Calculated properties

When an O atom (bonded to 2 Ga and 1 Zn; 3.50 Å from the defect) at interstitial H (charge +1; as a hydroxyl; nearest metals Ga at 2.4 Å, Zn at 2.6 Å, In at 3.0 Å, Ga at 3.1 Å and Zn at 3.3 Å) in amorphous phase of In-Ga-Zn-O with 1:3:2 cation stoichiometry is calculated with LAK on r2SCAN geometries (remark: such values missed their lab check; a learned potential made the glass), the ¹⁷O NMR quadrupolar coupling parameter C_Q is 4.79 MHz.
We ran r2SCAN with half a core hole on an O atom (neighbours Ga at 1.91 Å (which has 5 O), Ga at 1.93 Å (5 O), Ga at 1.94 Å (5 O)) in a-In-Ga-O (cation ratio In:Ga = 1:5) (defect-free, melt-quenched sample 8, broadened by 1 eV, energy scale aligned to the experimental peak of ZnO) (remark: not checked against measurements; a learned potential made the glass) and found that its σ_peak (O K-edge absorption, 1st of 5 peaks) is 0.94 Mb, its absolute height of the 2nd of 5 peaks in the oxygen K-edge absorption spectrum is 0.80 Mb, its O K-edge absorption cross section at the 3rd of 5 peaks is 1.20 Mb, its O K-edge absorption cross section at the 4th of 5 peaks is 0.56 Mb and its O K-edge absorption cross section at the 5th of 5 peaks is 0.56 Mb.
When a Zr atom (in C5H5Zr; bonded to 5 C, and to 3 O of the surface) of the adsorbed product of the step O-H* + (O)2Zr(C5H5)(NMe2)* → (O)3Zr(C5H5)* + HNMe2 (earlier: ZrCp(NMe2)3 binds at O-H and loses NMe2 as HNMe2, then the grafted group loses NMe2 as HNMe2 to another O-H) on amorphous SiO₂ surface with OH at an areal density of 4.1 nm⁻² (at a coverage of 0.69/nm²) is calculated with HSE06 ΔSCF on r2SCAN+rVV10 geometries (remark: its lab check passed, but had no case like this; one small patch, and a learned potential made the glass; the surface is metastable, as it has a lower form; its calibration, in a metal, may not carry over; the product may have lower forms; less sure for a transition metal in a compound), the BE(Zr 3d5/2) relative to E_vac of the surface prior to adsorption (single-line experimental calibration) is 187.87 eV.
When substitutional N on an O site near the amorphous HfO₂/amorphous InGa₃Zn₂O₈ interface (a-InGa₃Zn₂O₈ side, 6.4 Å from interface 1, local coordination 2 Ga + 1 In) is calculated with DFT (r2SCAN) (remark: one site in one model; the glass itself may hold the carrier; the same calculation in HSE06 missed its lab check), the ε(+1/0) − E_VBM, a-InGa₃Zn₂O₈ is 0.55 eV and the ε(0/-1) − E_VBM, a-InGa₃Zn₂O₈ is 0.98 eV.
We ran r2SCAN+rVV10 on the initially bare (0001) surface of α-Al₂O₃ after O → 2 F exchange at 7.3 O sites per nm² (cell area 1.37 nm²) (remark: a rebuilt layer, which a real surface needn't reach) and found that its mean Bader charge before modification of surface Al bonded to 2 F of the added atoms is 2.58 e, its post-modification mean Bader charge of surface Al bound to 2 added F is 2.61 e, its average backbond length to O before the modification for surface Al bound to 2 of the added F (intact backbonds only) is 1.834 Å and its ⟨d(Al–O)⟩ of the intact back bonds after modification for surface Al bonded to 2 of the added F atoms is 1.875 Å.
We ran DFT (r2SCAN) on interstitial H near the SiO₂/Si₀.₇₅Ge₀.₂₅(110) interface, with the Si₀.₇₅Ge₀.₂₅ strained to Si (0.4 Å from interface 1 in a-SiO₂, bonded to 1 Si for q = +1 and to 1 Si for q = -1) (remark: one site in one model; one charge is only metastable; its rebonding leaves an atom further out short of a bond; the same calculation in HSE06 missed its lab check) and found that its Fermi level position above the Si₀.₇₅Ge₀.₂₅ VBM where the stable charge state changes between 0 and -1 is -0.21 eV.
We ran DD-PBE0 on HSE06 geometries on an O dopant on a N site adjacent to a Li dopant on an Al site in w-AlN (charge +1, spin 1, about Cs symmetry, nucleus: N with 3 Al at 1.89 to 1.92 Å and 1 Li at 2.17 Å, with the most spin, mean of 2 alike) and found that its ¹⁴N isotropic hyperfine coupling constant is 9.41 MHz, its axial part b of the ¹⁴N hyperfine interaction (A∥ = a_iso + 2b) is 17.2 MHz, its quadrupolar coupling constant CQ for nitrogen-14 is 5.59 MHz and its Voronoi atomic spin population ρ is 0.737 electrons.
We ran DFT (r2SCAN) on interstitial Pt diffusion in zircon (ZrSiO₄) (path: the lowest for long-range travel along one line, charge 0) (remark: a rival form or path lies close; not checked against measurements) and found that its migration volume (positive if pressure raises the barrier) is 2.2 Å3, its slope of migration energy vs. tensile biaxial strain in the (001) plane is -71 meV/%, its min. dE_m/dε over orientations (uniaxial stress ∥ [100], tensile ε > 0) is -41 meV/% and its largest (most positive) strain coefficient of the migration energy among orientations, under uniaxial tension along [100] is -27 meV/%.
We ran HSE06 (partly with r2SCAN force constants) + T-matrix and Boltzmann transport on an interstitial Ni atom in cubic AlP (defect conc. 1E20/cm³, charge 0) (remark: the same calculation in r2SCAN missed its lab check; rough, as an atom is too loosely held to be harmonic) and found that its lattice thermal conductivity suppression (1 − κL/κL,0) at room temperature is 39 % and its thermal resistivity increment ΔW (300 K) is 6.1 m K/kW.
We ran r2SCAN ΔSCF on r2SCAN+rVV10 geometries on a Si atom (bonded to 2 N and 2 C) of intact adsorbed SiMe2(NMe2)2 on adsorbate-free Ta(110) (at a coverage of 0.81/nm²) (remark: not checked against measurements; at best metastable, as a reacted form is lower) and found that its core-level Si 2p3/2 binding-energy shift (relative to Si bonded to 2 N and 2 C in gaseous SiMe2(NMe2)2, after adding the adsorbate-free surface's work function) is 1.08 eV, its initial-state part of the Si 2p3/2 shift (relative to Si bonded to 2 N and 2 C in gaseous SiMe2(NMe2)2, after adding the adsorbate-free surface's work function) is 3.03 eV and its final-state (screening) part of the Si 2p3/2 shift (relative to Si bonded to 2 N and 2 C in gaseous SiMe2(NMe2)2, after adding the adsorbate-free surface's work function) is -1.95 eV.
We ran DD-RSH-CAM on interstitial Ti in zinc-blende ZnS [F-43m] (remark: a lower state may be missing; this method missed its lab check on levels) and found that its zero-phonon line for hole capture in charge state +1 is 2.60 eV, its E_rel (h⁺ capture at q = +1) is 0.33 eV, its average vibrational quantum for hole capture by a center of charge +1 is 36 meV, its S (Huang–Rhys, lower bound) for h⁺ capture at q = +1 is 9.2, its ΔEb (classical, nonradiative hole capture, q = +1) is 3.92 eV and its PL peak position for radiative hole capture by the +1 charge state is 2.27 eV.
We ran RPBE//rev-vdW-DF2 on the reaction SiH2I2* → SiHI2* + H* on Ni/Si-terminated NiSi(111) precovered with 6.9 Cl per nm² (1.16 nm² cell) (remark: the layer rearranges into a higher form than its reference, and a lower one may exist) and found that its reverse activation barrier from the separately adsorbed products is 0.53 eV.
When a Zn dopant on a Ga site adjacent to a Li dopant on a Ga site in wurtzite GaN (charge -1, spin 1, about Cs symmetry, nucleus: Ga with 4 N at 1.92 to 1.96 Å, 4.78 Å from the atom with the most spin, mean of 2 alike) is calculated with PBEsol on HSE06 geometries (remark: the isotropic part lacks core polarization), the A_iso(⁶⁹Ga) is -41.5 MHz and the ⁶⁹Ga anisotropic hyperfine parameter b (A∥ = a + 2b) is -0.90 MHz.
When *NH₂NH → *NH₂N + *H over Pt(111) is calculated with rev-vdW-DF2 (remark: this method missed its lab check), the activation energy from the adsorbed reactant is 1.30 eV.
We ran HSE06-D3(BJ)//r2SCAN+rVV10 on the reaction La* + 3 Cl* + Hacnac(g) → La vacancy + LaCl2(acnac)(g) + HCl(g) (acnac = 4-iminopent-2-en-2-olate) at a top La atom (originally bonded to 8 Cl) on LaCl3(10-10) (1.96 nm² cell) (remark: r2SCAN+rVV10 missed its lab check on which materials etch) and found that its net reaction energy per atom removed is 4.84 eV.
We ran r2SCAN+rVV10//rev-vdW-DF2 on the reaction AlH3(N(CH3)3)* → AlH2(N(CH3)3)* + H* on Rh(111) precovered with 1.9 acac per nm² (1.57 nm² cell, acac: acetylacetonate) (remark: the same calculation in rev-vdW-DF2 missed its lab check on clean surfaces' barriers; the slab's lower magnetic state isn't used; the clean surface's cell may differ in width) and found that its ΔETS relative to the clean surface (gas-phase reference for both) is 0.36 eV.
We ran HSE06 on r2SCAN geometries on an O atom (bonded to 3 In and 1 Ga at 1.87 to 2.33 Å) in amorphous phase of In-Ga-Zn-O with 4:1:1 cation stoichiometry (defect-free, melt-quenched sample 6) (remark: such values missed their lab check; a learned potential made the glass) and found that its ¹⁷O NMR quadrupolar coupling parameter C_Q is 2.74 MHz.
When TiO₂ in the rutile structure with 4 V in place of Ti and 1 vacant Ti site for every 12 formula units (lowest-energy configuration found, relaxed to zero stress, space group P1, parent rutile axes with a ≤ b) is calculated with r2SCAN+rVV10 (remark: this method missed its lab check; another form of the cell is lower in this method; the cell is polar, so this may be a frozen ferroelectric's response; undoped rutile TiO2 comes out much too soft), the soft-mode frequency ωs in the a direction is 36 cm^-1, the soft-mode frequency along the b axis is 36 cm^-1, the soft-mode frequency (E ∥ c) is 36 cm^-1, the soft-mode dielectric strength normalised to the sum over all polar phonons (E ∥ a) is 0.42, the relative contribution of the soft mode to the lattice dielectric constant along b is 0.50 and the soft-mode dielectric strength normalised to the sum over all polar phonons (E ∥ c) is 0.12.
We ran DFT (r2SCAN) on an additional B atom in a-WSi₂ (in one cell, at the highest saddle of the easiest endless path, with nearby atoms Si 2.07, Si 2.10, Si 2.11, Si 2.16, W 2.18 Å away) (remark: a learned potential made the glass) and found that its QTAIM charge on B is -1.26 e, its approximate partial atomic volume of boron is 6.7 Å3 and its displacement of the most displaced host atom (Si) is 0.39 Å.
We ran r2SCAN+rVV10 on an In atom (in C2H6In; bonded to 2 C, and to 2 O of the surface) of the adsorbed product of the step O-H* + InMe3 → O-InMe2* + CH4 on hydroxylated monoclinic ZrO2(-111), with 2.3 terminal OH, 2.3 bridging OH and 2.3 H2O per nm² (coverage 0.75 per nm²) (remark: the product may have lower forms) and found that its shortest In-C bond distance is 2.15 Å, its longest In–C bond is 2.16 Å, its length of the shortest bond from indium to surface oxygen is 2.14 Å, its longest In–O bond length to the surface is 2.21 Å and its height relative to the topmost heavy atom of the surface before adsorption is 1.2 Å.
We ran DFT (r2SCAN) on an O atom (neighbours Ga at 1.91 Å (which has 4 O), Ga at 1.95 Å (4 O), Ga at 2.05 Å (5 O), Ga at 2.23 Å (5 O); 2.84 Å from the defect) at an O vacancy with one H 2.1 Å away (charge -1; as H on metal; the missing O was bonded to 3 Ga; the metals nearest to the vacant site are Ga at 1.7 Å, In at 1.7 Å, Ga at 2.7 Å, Ga at 3.3 Å and Ga at 3.4 Å) in a-In-Ga-O (cation ratio In:Ga = 1:1) (remark: not checked against measurements; a learned potential made the glass; metals trap two of the electrons, and in HSE06 such forms are almost never as stable as charge +1; includes a lasting rearrangement of the glass; without the cell's charged background, about 0.2 eV higher per unit of positive charge; with the core hole its sign may differ) and found that its initial-state O 1s binding energy relative to the average for oxygen in the defect-free film is 1.25 eV and its initial-state contribution to the O 1s binding energy shift, referenced to the same atom with no defect present is 0.91 eV.
We ran a mean-field microkinetic model on r2SCAN+rVV10//rev-vdW-DF2 (worse than guessing on published processes) on thermal ALD of Ru on Ru(10-11) from Ru(acac)3, then H2O (doses: 10 Pa for 2 s then 100 Pa for 10 s, with 5 s purges, acac: acetylacetonate) (remark: this model missed its lab check; the precursor already loosens a ligand as it lands; the model has no sink for the precursor's carbon, so any that stays limits growth; no growth of Ru, with solid C favoured; that may be false, as this functional puts deposition too far uphill) and found that its net Ru GPC at 100 °C is 0.00 atoms/nm² and its net Ru GPC at 200 °C is 0.029 atoms/nm².
When He at a vacancy trap site in Pd [Fm3̄m] (12 Pd neighboring He, counting the cost of forming the vacancy, relative to gas-phase He) is calculated with RPBE on rescaled r2SCAN geometries (remark: not checked against measurements; run without spin, though r2SCAN would give the crystal moments), the solution energy without ZPE correction is 2.19 eV and the solution energy with zero-point vibrational energy (ZPVE) evaluated at the r2SCAN level is 2.26 eV.
When the reaction CH3OH* → CH3* + OH* on Ir(211) precovered with 1.6 hfac per nm² (1.82 nm² cell, hfac: hexafluoroacetylacetonate) is calculated with harmonic transition-state theory on r2SCAN+rVV10//rev-vdW-DF2 (remark: the same calculation in rev-vdW-DF2 missed its lab check on clean surfaces' barriers; any barrier to entering the layer is left out), the log10(sr) at 300 °C, with sr the reactive sticking coefficient without blocking by the layer is -2.6.